First-principles data

compound & system & functional & Al height change z(91.17 fs) − z(0) [Å] \\
\hline
AlN(10-10), with one F on each top Al and one H on each top N & recoil ejection of Al from the surface, kick along the outward normal to the Al atom, which has 4 Al-N bonds to the surface and lies 2.45 Å below the highest atom, 0.93 nm² cell at 0 K, one trajectory after a recoil of 23.61 eV & r²SCAN molecular dynamics & 6.56 \\